First-principles data

a-InGaZnO (In:Ga:Zn = 3:2:1), Zn atom (bonded to 4 O; 3.71 Å from the defect) at interstitial H (charge +1; as a hydroxyl; nearest metals In at 2.6 Å, In at 2.6 Å, Ga at 2.6 Å, Ga at 2.7 Å and In at 3.0 Å) | r²SCAN (remark: not checked against measurements; a learned potential made the glass; without the cell's charged background, about 0.2 eV higher per unit of positive charge; with the core hole its sign may differ) | initial-state Zn 1s binding-energy shift (relative to its element's mean in the defect-free film): 0.34 eV | initial-state Zn 1s binding-energy shift (relative to the same atom without the defect): 0.05 eV
a-InZnO (In:Zn = 5:1), In atom (bonded to 5 O; 3.95 Å from the defect) at an O vacancy (charge +2; the missing O was bonded to 3 In; nearest metals In at 2.3 Å, In at 2.4 Å, In at 2.4 Å, In at 3.2 Å and In at 3.5 Å) | r²SCAN (remark: not checked against measurements; a learned potential made the glass; without the cell's charged background, about 0.2 eV higher per unit of positive charge; with the core hole its sign may differ) | initial-state In 1s binding-energy shift (relative to its element's mean in the defect-free film): 0.20 eV | initial-state In 1s binding-energy shift (relative to the same atom without the defect): 0.22 eV
ZrN (100) surface, bare before adsorption, with 4.8 × 10¹⁴ H atoms/cm² adsorbed, reaction H(g) → H(surface), 0.84 nm² slab cell | rev-vdW-DF2//r2SCAN+rVV10 (remark: not checked against measurements; a rebuilt layer, which a real surface needn't reach) | mean reaction energy (from zero up to this coverage): -2.42 eV
reaction Zr(CH3)2(Cp)* → Zr(CH3)2* + (Cp)* on Al-terminated D023-ZrAl3(110) | harmonic transition-state theory on rev-vdW-DF2 (remark: this method missed its lab check on barriers; a much lower path may exist; DFT didn't follow the whole path) | log10 of the forward rate constant in s⁻¹ (200 °C): -6.5 | log10 of the forward rate constant in s⁻¹ (300 °C): -2.9 | log10 of the forward rate constant in s⁻¹ (400 °C): -0.4 | log10 of the backward rate constant in s⁻¹ (300 °C, per site at unit coverages): 1.9
substitutionally Cl-doped Zn2SnO4 (P4122) (3.12% of O sites, 1.5×10²¹ cm⁻³), dopants neutral and periodically repeated, neighbours 3 Zn and 1 Sn, cell held at the undoped r2SCAN lattice, Wyckoff site symmetry 1, SOC off | LAK on r2SCAN geometries (remark: not checked against measurements) | Fermi level above the conduction band edge (undoped host with as many electrons in jellium): 1.366 eV
bare amorphous Al2O3, surface Al atom (bonded to 3 O, and to Cl of the adsorbate; 0.2 Å below the adsorbate-free surface's top heavy atom) beside intact adsorbed AlCl3, coverage 0.90 per nm² | HSE06 ΔSCF on r2SCAN+rVV10 geometries (remark: its lab check passed, but had no case like this; one small patch, and a learned potential made the glass; partly dissociated, with a bond stretched by over 18%; a bond of the surface opens) | core-level Al 2p3/2 binding-energy shift (relative to the substrate's own line): 0.48 eV
gaseous SbCl2(OiPr), name: dichloro(isopropoxo)antimony | B2GP-PLYP-D3(BJ)//ωB97X-D3(BJ) (remark: not checked against measurements) | vertical ionization energy: 10.45 eV | adiabatic electron affinity: 1.44 eV | anion vertical detachment energy: 3.22 eV
isolated slab with 6 metal-atom layers built from bulk Fm-3m HfO2 in the (100) orientation, H2O adsorbed on both faces, 2 per 25 Å² on each | r2SCAN+rVV10 (remark: not checked against measurements; the film left that phase as it relaxed, and what it became depends on the search; sensitive to the arrangement of H) | mean cation Bader charge in cation layer 1 (counted from the face with the higher vacuum level): 2.67 e | mean cation Bader charge in cation layer 2 (counted from the face with the higher vacuum level): 2.66 e | mean cation Bader charge in cation layer 3 (counted from the face with the higher vacuum level): 2.66 e | mean cation Bader charge in cation layer 4 (counted from the face with the higher vacuum level): 2.66 e | mean cation Bader charge in cation layer 5 (counted from the face with the higher vacuum level): 2.66 e | mean cation Bader charge in cation layer 6 (counted from the face with the higher vacuum level): 2.65 e